formula	system	functional	remark	result
clean Cu(111) surface	reaction Hf(NEtMe)4 → C12H31HfN4* + H* (by C-H scission; Hf(NEtMe)4 = tetrakis(ethylmethylamido)hafnium) at a full inhibitor layer of ethanol (bound by EtOH → C2H5O* + ½ H2; 4.7 per nm²), less one molecule per cell,, 1.48 nm² surface unit cell, gas-phase pressure of 10 Pa	transition-state theory on r2SCAN+rVV10	not checked against measurements; with estimated vibrations	Arrhenius activation energy at 250 °C, relative to the adsorbed state 1.04 eV; log10 of the prefactor of the reaction from the adsorbed state in s⁻¹ at 250 °C 12.4; log10[k(250 °C)/s⁻¹] for the adsorbed precursor state reacting 2.4; log10 of the reactive uptake coefficient at 250 °C -9.9
amorphous Si3N4 with 4.3 NH2 and 4.3 NH per nm², carrying the product of N-H* + Ru(C6H6)(chd) → N-Ru(C6H6)(chd·H)*	reaction Ru(C6H6)(chd·H)* + H2 → Ru(chd·H)(H2)* + C6H6 (with the co-reactant's H-H bond parted), 1.16 nm² surface unit cell, gas-phase pressure of 10 Pa	transition-state theory on ωB97M-V//r2SCAN+rVV10	not checked against measurements; a lower path may exist; its edge-sharing tetrahedra may be unusually reactive; one patch of a glass that a learned potential made; the precursor's own reaction is doubtful; the slab has a lower form	Arrhenius activation energy at 250 °C, relative to the adsorbed state 0.49 eV; log10[k(250 °C)/s⁻¹] for the adsorbed precursor state reacting 6.5; lg(k_rev/s⁻¹), T = 250 °C 5.5; log10 of the reactive uptake coefficient at 250 °C -6.1
2×1 reconstruction of the Si0.5Ge0.5 (100) surface terminated with one hydrogen per dimerized atom	reaction Si2H6 → SiH2(SiH3)* + H* (opening one of the surface's Si-Ge bonds), 1.22 nm² surface unit cell, gas-phase pressure of 10 Pa	transition-state theory on ωB97M-V//r2SCAN+rVV10	r2SCAN+rVV10 missed its lab check on sticking probabilities; one random arrangement of the alloy; with estimated vibrations	Arrhenius activation energy at 250 °C, relative to the adsorbed state 2.19 eV; log10[k(250 °C)/s⁻¹] for the adsorbed precursor state reacting -8.3; lg(k_rev/s⁻¹), T = 250 °C -8.3; log10 of the reactive uptake coefficient at 250 °C -20.1
amorphous TiO2 with 4.1×10¹⁴ OH/cm²	reaction O-H* + HfCl4 → O-HfCl3* + HCl at a full inhibitor layer of butanethiol (bound by BuSH + OH* → C4H9S* + H2O; 2.7 per nm²), 1.46 nm² surface unit cell, gas-phase pressure of 10 Pa	transition-state theory on ωB97M-V//r2SCAN+rVV10	not checked against measurements; an unconfirmed saddle; one patch of a glass that a learned potential made; with estimated vibrations	Arrhenius activation energy at 250 °C, relative to the adsorbed state 1.17 eV; log10[k(250 °C)/s⁻¹] for the adsorbed precursor state reacting 1.9; lg(k_rev/s⁻¹), T = 250 °C 11.7; log10 of the reactive uptake coefficient at 250 °C 0.0
clean Mo(110) surface	reaction Mo(CO)6 → Mo(CO)5* + CO* at a full inhibitor layer of hexanethiol (bound by HexSH → C6H13* + S* + ½ H2; 2.6 per nm²), 1.54 nm² surface unit cell, gas-phase pressure of 10 Pa	transition-state theory on optB88-vdW//r2SCAN+rVV10	not checked against measurements; from a constrained structure, not a true saddle; other bonds change too; the inhibitors move aside, over an unknown barrier; the top may be a constrained point on the way into the layer; with estimated vibrations	Arrhenius activation energy at 250 °C, relative to the adsorbed state 0.88 eV; log10[k(250 °C)/s⁻¹] for the adsorbed precursor state reacting 2.3; lg(k_rev/s⁻¹), T = 250 °C 2.9; log10 of the forward rate per site in s⁻¹ at 250 °C, ignoring the reverse reaction -3.1
amorphous SiO2 with 4.1×10¹⁴ OH/cm²	reaction O-H* + Hf(NMe2)4 → O-Hf(NMe2)3* + HNMe2 (Hf(NMe2)4 = tetrakis(dimethylamido)hafnium) at a full inhibitor layer of (3-aminopropyl)triethoxysilane (bound by APTES + H* → SiC7H18NO2* + C2H6O; 1.4 per nm²), 1.45 nm² surface unit cell, gas-phase pressure of 10 Pa	transition-state theory on r2SCAN+rVV10	not checked against measurements; from a constrained structure, not a true saddle; one patch of a glass that a learned potential made; the slab has a lower form; with estimated vibrations	Arrhenius activation energy at 250 °C, relative to the adsorbed state 0.30 eV; log10 of the prefactor of the reaction from the adsorbed state in s⁻¹ at 250 °C 12.6; log10[k(250 °C)/s⁻¹] for the adsorbed precursor state reacting 9.7; lg(k_rev/s⁻¹), T = 250 °C 9.0; log10 of the reactive uptake coefficient at 250 °C -3.3
clean Ru(0001) surface	reaction SiH(NMe2)3 → Si(NMe2)3* + H* (SiH(NMe2)3 = tris(dimethylamino)silane) at a full inhibitor layer of aniline (bound by aniline → C6H6N* + ½ H2; 1.9 per nm²), 1.57 nm² surface unit cell, gas-phase pressure of 10 Pa	transition-state theory on optB88-vdW//r2SCAN+rVV10	not checked against measurements; from a constrained structure, not a true saddle; with estimated vibrations	Arrhenius activation energy at 250 °C, relative to the adsorbed state 0.44 eV; log10[k(250 °C)/s⁻¹] for the adsorbed precursor state reacting 6.2; lg(k_rev/s⁻¹), T = 250 °C 9.4; log10 of the reactive uptake coefficient at 250 °C -3.1
W(110) with a (2×1) overlayer of 0.5 ML O in threefold hollow sites	reaction aniline → NHPh* + H* (by N-H scission, on the surface's metal atoms), 1.13 nm² surface unit cell, gas-phase pressure of 10 Pa	transition-state theory on r2SCAN+rVV10	this method missed its lab check on sticking probabilities; with estimated vibrations	Arrhenius activation energy at 250 °C, relative to the adsorbed state 0.93 eV; log10 of the prefactor of the reaction from the adsorbed state in s⁻¹ at 250 °C 12.8; log10[k(250 °C)/s⁻¹] for the adsorbed precursor state reacting 3.8; lg(k_rev/s⁻¹), T = 250 °C -2.4; log10 of the reactive uptake coefficient at 250 °C -2.4
clean Pt(111) surface	reaction Hf(NMe2)4 → C8H23HfN4* + H* (by C-H scission; Hf(NMe2)4 = tetrakis(dimethylamido)hafnium), 1.07 nm² surface unit cell, gas-phase pressure of 10 Pa	transition-state theory on optB88-vdW//r2SCAN+rVV10	r2SCAN+rVV10 missed its lab check on sticking probabilities; its electronic state is in doubt	Arrhenius activation energy at 250 °C, relative to the adsorbed state 0.63 eV; log10[k(250 °C)/s⁻¹] for the adsorbed precursor state reacting 7.8; lg(k_rev/s⁻¹), T = 250 °C 8.2; log10 of the reactive uptake coefficient at 250 °C 0.0
clean Co(0001) surface	reaction Mo(NMe2)4 → C8H23MoN4* + H* (by C-H scission; Mo(NMe2)4 = tetrakis(dimethylamido)molybdenum), 0.84 nm² surface unit cell, gas-phase pressure of 10 Pa	transition-state theory on rev-vdW-DF2//r2SCAN+rVV10	this method missed its lab check on sticking probabilities; crowded by its periodic images; with estimated vibrations	Arrhenius activation energy at 250 °C, relative to the adsorbed state 0.57 eV; log10[k(250 °C)/s⁻¹] for the adsorbed precursor state reacting 8.1; lg(k_rev/s⁻¹), T = 250 °C 1.6; log10 of the reactive uptake coefficient at 250 °C 0.0
amorphous WO3 with 4.1 OH/nm² (model of the native oxide on W)	reaction O-H* + MoCp2H2 → O-MoH2(C5H5)* + CpH (MoCp2H2 = bis(cyclopentadienyl)dihydridomolybdenum), 1.46 nm² surface unit cell, gas-phase pressure of 10 Pa	transition-state theory on r2SCAN+rVV10	this method missed its lab check on sticking probabilities; one patch of a glass that a learned potential made	Arrhenius activation energy at 250 °C, relative to the adsorbed state 0.94 eV; log10 of the prefactor of the reaction from the adsorbed state in s⁻¹ at 250 °C 12.3; log10[k(250 °C)/s⁻¹] for the adsorbed precursor state reacting 3.2; lg(k_rev/s⁻¹), T = 250 °C 10.2; log10 of the reactive uptake coefficient at 250 °C -5.3
amorphous Al2O3 with 7.2×10¹⁴ OH/cm²	reaction O-H* + MoO2Br2 → O-MoO2Br* + HBr at a full inhibitor layer of acetic acid (bound by AcOH + OH* → C2H3O2* + H2O; 5.4 per nm²), 1.11 nm² surface unit cell, gas-phase pressure of 10 Pa	transition-state theory on optB88-vdW//r2SCAN+rVV10	not checked against measurements; one patch of a glass that a learned potential made; the reference layer relaxed to a lower form; the slab has a lower form; with estimated vibrations	Arrhenius activation energy at 400 °C, relative to the adsorbed state 1.70 eV; log10[k(400 °C)/s⁻¹] for the adsorbed precursor state reacting 0.5; log10 of the reactive uptake coefficient at 400 °C -10.5
H/4H-SiC(0001) (one H on every first-layer Si)	reaction Si-H* + Ru(EtCp)2 → Si-Ru(EtCp)* + EtCpH (Ru(EtCp)2 = bis(ethylcyclopentadienyl)ruthenium), 0.98 nm² surface unit cell, gas-phase pressure of 10 Pa	transition-state theory on rev-vdW-DF2//r2SCAN+rVV10	this method missed its lab check on sticking probabilities; a lower path may exist; crowded by its periodic images; on the hexagonally stacked one of this polytype's two terraces; the saddle covers only part of the step; the saddle may be that of another motion	Arrhenius activation energy at 250 °C, relative to the adsorbed state 3.31 eV; log10[k(250 °C)/s⁻¹] for the adsorbed precursor state reacting -19.2
bare TiC(100)	reaction H2 → H* + H*, 1.21 nm² cell, gas at 10 Pa	transition-state theory on r2SCAN+rVV10	this method missed its lab check on barriers	Arrhenius activation energy at 250 °C, relative to the adsorbed state 0.69 eV; log10 of the prefactor of the reaction from the adsorbed state in s⁻¹ at 250 °C 11.7; log10[k(250 °C)/s⁻¹] for the adsorbed precursor state reacting 5.1; lg(k_rev/s⁻¹), T = 250 °C -3.3; log10 of the forward rate per site in s⁻¹ at 250 °C, ignoring the reverse reaction -3.2
wurtzite CoO(0001) with 5.7 bridging OH per nm² (a model of cobalt's native oxide)	reaction MoOF4 → MoOF3* + F*, 1.40 nm² cell, gas at 10 Pa	transition-state theory on rev-vdW-DF2//r2SCAN+rVV10	this method missed its lab check on sticking probabilities; a higher saddle may lie on the way; includes a rearrangement of the surface; other bonds change too; this method nearly closes the oxide's gap	Arrhenius activation energy at 250 °C, relative to the adsorbed state 0.65 eV; log10[k(250 °C)/s⁻¹] for the adsorbed precursor state reacting 6.7; log10 of the forward rate per site in s⁻¹ at 250 °C, ignoring the reverse reaction 4.2
TiN(111), with a full layer of O in the places of the next N, and H on one O in three	reaction O-H* + butanal → O-(butanal·H)*, 0.93 nm² cell, gas at 10 Pa	transition-state theory on optB88-vdW//r2SCAN+rVV10	r2SCAN+rVV10 missed its lab check on sticking probabilities	Arrhenius activation energy at 250 °C, relative to the adsorbed state 0.35 eV; log10[k(250 °C)/s⁻¹] for the adsorbed precursor state reacting 8.2; lg(k_rev/s⁻¹), T = 250 °C 10.7; log10 of the forward rate per site in s⁻¹ at 250 °C, ignoring the reverse reaction 2.4